Calculated properties

## reaction Ir(C2H4)2(Cp)* → Ir(cyclo[CCHCHCHCH])(C2H4)2* + H* on Ir(211) precovered with 7.7 CO per nm², 1.82 nm² surface supercell
harmonic transition-state theory on RPBE//rev-vdW-DF2 results
remark: the barrier may be far too high, as the top wasn't joined to the reactant; any barrier to entering the layer is left out; no saddle, as the path falls straight to the products; may be too fast, as any rise to the separated fragments isn't counted
base-10 logarithm of the reaction probability per incident gas molecule at 300 °C, if not blocked by the layer: -39.0

## SiH(CH3)3* → SiH(CH3)2* + CH3* step on acac-precovered Ru(0001) (2.5 acac nm⁻²), 1.59 nm² cell, acac: acetylacetonate
harmonic transition-state theory on rev-vdW-DF2 results
remark: this method missed its lab check on clean surfaces' barriers; the saddle has no imaginary mode on a rigid slab; any barrier to entering the layer is left out; DFT didn't follow the whole path; an earlier saddle may be higher; may be too fast, as any rise to the separated fragments isn't counted
base-10 logarithm of the reaction probability per incident gas molecule at 300 °C, if not blocked by the layer: -8.5

## the reaction Ru(Me-amd)2(CO)2* → Ru(CH3NC(CH3)NCH2)(Me-amd)(CO)2* + H* on Al-terminated RuAl(100) precovered with 2.5 CH3 per nm², 1.61 nm² cell, Me-amd: N,N'-dimethylacetamidinate
harmonic transition-state theory on optB88-vdW//rev-vdW-DF2 results
remark: the same calculation in rev-vdW-DF2 missed its lab check on clean surfaces' barriers; the barrier may be far too high, as the path may not begin at the reactant's lowest pose; any barrier to entering the layer is left out; may be too fast, as any rise to the separated fragments isn't counted
base-10 logarithm of the reaction probability per incident gas molecule at 300 °C, if not blocked by the layer: 0.0

## surface reaction Si2H6* → SiH3SiH2* + H* over Rh(111) at a Me-amd coverage of 2.5 per nm², 1.57 nm² cell, Me-amd: N,N'-dimethylacetamidinate
harmonic transition-state theory on optB88-vdW//rev-vdW-DF2 results
remark: the same calculation in rev-vdW-DF2 missed its lab check on clean surfaces' barriers; the saddle has no imaginary mode on a rigid slab; the saddle is mainly another motion than the bond's breaking; further bonds break past the saddle
base-10 logarithm of the reaction probability per incident gas molecule at 300 °C, if not blocked by the layer: -2.2

## Cl loss from MoOCl4* to give MoOCl3* and Cl* on the Si-terminated (110) facet of Mo3Si already carrying 14.8 O adatoms per nm², 1.35 nm² surface supercell
harmonic transition-state theory on optB88-vdW//rev-vdW-DF2 results
remark: the same calculation in rev-vdW-DF2 missed its lab check on clean surfaces' barriers; the layer has a lower arrangement that the search missed; the surface itself rearranges; the layer rearranges into a higher form than its reference, and a lower one may exist; any barrier to entering the layer is left out; may be too fast, as any rise to the separated fragments isn't counted
base-10 logarithm of the reaction probability per incident gas molecule at 300 °C, if not blocked by the layer: -3.3

## elementary step HCOOH* → HCOO* + H* on O-covered Mo(110) with 6.2 preadsorbed O atoms per nm², 1.12 nm² surface supercell
harmonic transition-state theory on RPBE//rev-vdW-DF2 results
remark: the barrier may be too high, as the path starts above the reactants' lowest state; any barrier to entering the layer is left out
base-10 logarithm of the reaction probability per incident gas molecule at 300 °C, if not blocked by the layer: -3.7

## reaction Ni(CH2CHCH2)(Cp)* → Ni(CH2CHCH)(Cp)* + H* on Ni-terminated δ-Ni2Si(100) (axes b < a < c) precovered with 2.9 N(CH3)2 per nm², 1.05 nm² surface supercell
harmonic transition-state theory on RPBE//rev-vdW-DF2 results
remark: the surface itself rearranges; the layer rearranges into a higher form than its reference, and a lower one may exist; may be too fast, as any rise to the separated fragments isn't counted
base-10 logarithm of the reaction probability per incident gas molecule at 300 °C, if not blocked by the layer: -25.6

## the reaction Ni(CH2CHCH2)2* → Ni(CH2CHCH2)(CH2CHCH)* + H* on Ni/Si-terminated NiSi(111) precovered with 5.2 Cl per nm², 1.16 nm² cell
harmonic transition-state theory on RPBE//rev-vdW-DF2 results
remark: the barrier may be too high, as the path starts above the reactants' lowest state; the layer rearranges into a higher form than its reference, and a lower one may exist; the search may have missed a lower arrangement of the layer; may be too fast, as any rise to the separated fragments isn't counted
base-10 logarithm of the reaction probability per incident gas molecule at 300 °C, if not blocked by the layer: -22.7

## reaction Al(CH3)2Cl* → Al(CH3)2* + Cl* on Al-terminated θ-CuAl2(001) precovered with 2.2 hfac per nm², 1.83 nm² cell, hfac: hexafluoroacetylacetonate
harmonic transition-state theory on rev-vdW-DF2 results
remark: this method missed its lab check on clean surfaces' barriers; the layer has a lower arrangement that the search missed; the surface itself rearranges; counts from the reactant's rearranged layer; the top may be too high, as its layer is in a higher form than the reactant's; the search may have missed a lower arrangement of the layer; any barrier to entering the layer is left out; may be too fast, as any rise to the separated fragments isn't counted
base-10 logarithm of the reaction probability per incident gas molecule at 300 °C, if not blocked by the layer: -3.3

## reaction Co(iPr-amd)2* → Co(CH3CH(CH3)NC(CH2)NCH(CH3)CH3)(iPr-amd)* + H* on Si-terminated CoSi2(111) precovered with 4.0 I per nm², 1.49 nm² cell, iPr-amd: N,N'-diisopropylacetamidinate
harmonic transition-state theory on optB88-vdW//rev-vdW-DF2 results
remark: the same calculation in rev-vdW-DF2 missed its lab check on clean surfaces' barriers; any barrier to entering the layer is left out; may be too fast, as any rise to the separated fragments isn't counted
base-10 logarithm of the reaction probability per incident gas molecule at 300 °C, if not blocked by the layer: -4.8

## SiH2I2* dissociation to SiH2I* + I* on the (111) face of Si-terminated NiSi2 carrying 1.7 PF3 per nm², 1.15 nm² surface supercell
harmonic transition-state theory on optB88-vdW//rev-vdW-DF2 results
remark: the same calculation in rev-vdW-DF2 missed its lab check on clean surfaces' barriers; any barrier to entering the layer is left out; only an estimate, as no saddle converged
base-10 logarithm of the reaction probability per incident gas molecule at 300 °C, if not blocked by the layer: 0.0

## reaction Co(Me-amd)2* → Co(CH3NC(CH3)NCH2)(Me-amd)* + H* on Co/Si-terminated CoSi(100) precovered with 3.8 I per nm², 1.56 nm² cell, Me-amd: N,N'-dimethylacetamidinate
harmonic transition-state theory on optB88-vdW//rev-vdW-DF2 results
remark: the same calculation in rev-vdW-DF2 missed its lab check on clean surfaces' barriers; the barrier may be far too high, as the path may not begin at the reactant's lowest pose; the search may have missed a lower arrangement of the layer; any barrier to entering the layer is left out; may be too fast, as any rise to the separated fragments isn't counted
base-10 logarithm of the reaction probability per incident gas molecule at 300 °C, if not blocked by the layer: 0.0

## dissociation of adsorbed SiH3N(CH3)2 into adsorbed N(CH3)2 and SiH3 on Si-terminated TaSi2(10-12) with 15.7 preadsorbed F atoms per nm², 1.53 nm² surface supercell
harmonic transition-state theory on optB88-vdW//rev-vdW-DF2 results
remark: the same calculation in rev-vdW-DF2 missed its lab check on clean surfaces' barriers; the layer has a lower arrangement that the search missed; the barrier may be too high, as the path starts above the reactants' lowest state; the surface itself rearranges; counts from the reactant's rearranged layer; the top may be too high, as its layer is in a higher form than the reactant's; the search may have missed a lower arrangement of the layer; may include a further rebuilding of the surface; only an estimate, as no saddle converged; may be too fast, as any rise to the separated fragments isn't counted
base-10 logarithm of the reaction probability per incident gas molecule at 300 °C, if not blocked by the layer: -16.0

## reaction Ti(N(CH3)2)2Cl2* → Ti(CH3NCH2)(N(CH3)2)Cl2* + H* on Si-terminated C54-TiSi2(111) precovered with 17.6 Ti per nm², 1.36 nm² surface supercell
harmonic transition-state theory on rev-vdW-DF2 results
remark: this method missed its lab check on clean surfaces' barriers; may be too fast, as any rise to the separated fragments isn't counted
log10 of the reaction probability per gas-surface collision at 300 °C: 0.0

## the reaction Rh(CH2CHCH2)(CO)2* → Rh(CH2CHCH)(CO)2* + H* on Si-terminated MnP-type RhSi(011) (axes b < a < c) precovered with 12.6 Si per nm², 1.58 nm² cell
harmonic transition-state theory on optB88-vdW//rev-vdW-DF2 results
remark: the same calculation in rev-vdW-DF2 missed its lab check on clean surfaces' barriers; the surface itself rearranges; the search may have missed a lower arrangement of the layer; may be too fast, as any rise to the separated fragments isn't counted
log10 of the reaction probability per gas-surface collision at 300 °C: 0.0

## the reaction Al(CH3CH(CH2)CH3)2(Cp)* → Al(CH3CH(CH2)CH3)(Cp)* + CH3CH(CH2)CH3* on Al-terminated NiAl(100)
harmonic transition-state theory on rev-vdW-DF2 results
remark: this method missed its lab check on barriers
log10 of the reaction probability per gas-surface collision at 300 °C: 0.0

## the reaction SiH3CH3* → CH3* + SiH3* on Si-terminated NbSi2(10-12) precovered with 16.3 F per nm², 1.53 nm² cell
harmonic transition-state theory on r2SCAN+rVV10//rev-vdW-DF2 results
remark: the same calculation in rev-vdW-DF2 missed its lab check on clean surfaces' barriers; the layer has a lower arrangement that the search missed; the surface itself rearranges; the layer rearranges into a higher form than its reference, and a lower one may exist; may include a further rebuilding of the surface; a lower path, on which other bonds change too, may exist
base-10 logarithm of the reaction probability per incident gas molecule at 300 °C, if not blocked by the layer: -45.3

## the reaction SiH2I2* → SiH2I* + I* on Si-terminated tetragonal WSi2(112) precovered with 6.4 Br per nm², 1.24 nm² cell
harmonic transition-state theory on RPBE//rev-vdW-DF2 results
remark: the layer has a lower arrangement that the search missed; the surface itself rearranges; the layer rearranges into a higher form than its reference, and a lower one may exist
base-10 logarithm of the reaction probability per incident gas molecule at 300 °C, if not blocked by the layer: -33.3